Simulation summary

## α-quartz SiO2 (space group P3221), Al on Si's site next to C on Si's site, charge -1, C1 symmetry, local vibrational mode: the 3rd highest of 5, in a phonon gap
r²SCAN results
angle of the motion from the c axis (for the defect's C): 56 degrees

## wurtzite GaN (space group P63mc), B on Ga's site next to Zn on Ga's site, charge -1, C1 symmetry, local vibrational mode: the 3rd highest of 8
r²SCAN results
remark: may lie within the host's longitudinal optical band
angle of the motion from the c axis (for the defect's B): 63 degrees